DFT results

| compound | space group | system | functional | net moment change per monovacancy (ΔM_vac) [μB] |
|---|---|---|---|---|
| Pb₂AuNa | Cmcm | neutral Na vacancy (V_Na) | r2SCAN | 0.00 |
| Hf4NbN5 | I4/m | neutral N vacancy | r2SCAN | 0.00 |